| Formula | Case | Functional | Remark | Result |
|---|---|---|---|---|
| Σ55 (9-52)[11-2] symmetric tilt grain boundary in bcc W | - | r²SCAN | not checked against measurements | W_sep 5.03 J/m² |
| fcc Cu with a Σ19 (532)[-111] symmetric tilt grain boundary | - | RPBE | not checked against measurements | W_sep 1.90 J/m² |
| the fcc Al(111) / 14.5 O atoms per nm² / fcc Al(111) junction | listed from the bottom up, close-packed rows parallel, the two leads twinned | r²SCAN | this method missed its lab check; an idealized interface; the parted faces rebuild | work of separation for the easiest cleavage plane 0.69 J/m² |
| Σ37 (610)[001] symmetric tilt grain boundary in CsCl-type RhAl | - | GGA-PBEsol | not checked against measurements | W_sep 4.10 J/m² |
| CSL Σ3 asymmetric tilt grain boundary (7 7 -11)/(-5 -5 13), common axis [1-10], in fcc iridium | - | RPBE | not checked against measurements | W_sep 3.84 J/m² |
| the (314) twin boundary in C11b MoSi2 | - | GGA-PBEsol | not checked against measurements | W_sep 3.25 J/m² |
| Σ7 (111) twist grain boundary in fluorite NiSi2 | - | RPBE | not checked against measurements | W_sep 1.07 J/m² |
| Σ9 (111)/(-1-15)[1-10] asymmetric tilt grain boundary in diamond-cubic Si | - | HSE | not checked against measurements | W_sep 2.59 J/m² |
| Σ11 (441)/(-2-25)[1-10] asymmetric tilt grain boundary in rock-salt TiN | - | RPBE | not checked against measurements | W_sep 2.51 J/m² |
| Σ35 (513)[11-2] symmetric tilt grain boundary in rock-salt ZrN | - | r²SCAN | not checked against measurements | W_sep 2.70 J/m² |
| Σ5 (210)[001] STGB in fcc Rh | - | RPBE | not checked against measurements | W_sep 3.26 J/m² |
| Ru(0001)/Si/Ru(0001) sandwich (hcp Ru, 12.3 Si atoms per nm²) | listed in order from bottom to top, close-packed rows aligned in plane | RPBE | the same calculation in r2SCAN missed its lab check; an idealized interface; the parted faces rebuild; a lower structure may exist | work of separation for the easiest cleavage plane 3.41 J/m² |
| [1-100]-tilt (11-23) symmetric grain boundary in hexagonal close-packed titanium | - | r²SCAN | not checked against measurements; r2SCAN puts another bulk phase lower; the work of separation may be too high; may not be converged; may depend on the cell's size; the boundary is a wide layer | W_sep 3.63 J/m² |
| Σ39 (752)[-111] symmetric tilt grain boundary in bcc Mo | - | r²SCAN | not checked against measurements | W_sep 4.35 J/m² |
| Σ29 (520)[001] symmetric tilt grain boundary in diamond-cubic C | - | HSE | not checked against measurements | W_sep 8.61 J/m² |
| symmetric [1-10] tilt grain boundary on the (111) plane in beta-tin | - | r²SCAN | not checked against measurements; r2SCAN puts another bulk phase lower | W_sep 0.74 J/m² |
| (338) symmetric tilt grain boundary with tilt axis [1-10] in C11b WSi2 | - | GGA-PBEsol | not checked against measurements; a lower structure may exist | W_sep 3.66 J/m² |
| CsCl-type NiAl(110) / 6.9 B atoms nm⁻² / CsCl-type NiAl(110) | listed in order from bottom to top, close-packed rows aligned in plane | RPBE | the same calculation in r2SCAN missed its lab check; an idealized interface; the parted faces rebuild; a lower structure may exist | work of separation for the easiest cleavage plane 2.69 J/m² |
| bcc niobium Σ17(530)[001] symmetrical tilt grain boundary | - | RPBE | not checked against measurements; may depend on the cell's size | W_sep 3.11 J/m² |
| Σ7 (21-30)[0001] symmetric tilt grain boundary in hcp Zr | - | GGA-PBEsol | not checked against measurements; a lower structure may exist; the work of separation may be too high; may not be converged; may depend on the cell's size | W_sep 3.40 J/m² |
| (31-41) twin interface in WC with the WC-type structure | - | GGA-PBEsol | not checked against measurements | W_sep 5.04 J/m² |
| Mo(110)/Cu(111) (bcc/fcc) contact with an interlayer of 7.8 Cl atoms per nm² | bottom-up sequence, lattice matching 11:14 (surface cells), largest strain 1.7%, in-plane rotation of close-packed rows 4° per successive crystal | GGA-PBEsol | the same calculation in r2SCAN missed its lab check; an idealized interface | work of separation for the easiest cleavage plane 1.25 J/m² |
| Σ3 (112)[1-10] symmetric tilt grain boundary in bcc Ta | - | GGA-PBEsol | not checked against measurements | W_sep 5.66 J/m² |
| Σ17 (410)/[001] symmetrical tilt boundary in FCC Ag | - | r²SCAN | not checked against measurements | W_sep 1.60 J/m² |
| (11-22) twin boundary in TaN of WC structure type | - | RPBE | not checked against measurements | W_sep 3.16 J/m² |
| the Σ19 (532)[-111] symmetric tilt grain boundary in fcc Au | - | r²SCAN | not checked against measurements | W_sep 1.68 J/m² |
| Σ83 (119)[1-10] symmetric tilt grain boundary in rock-salt HfN | - | r²SCAN | not checked against measurements; the cut leaves faces that lie above the crystal's plain ones; may depend on the cell's size | W_sep 2.46 J/m² |
| Σ21 (4-21)[11-2] symmetric tilt grain boundary in diamond-cubic Ge | - | GGA-PBEsol | not checked against measurements | W_sep 1.58 J/m² |
| (331) twin boundary in C54-structured TiSi2 | a shortest, c longest | r²SCAN | not checked against measurements | W_sep 2.98 J/m² |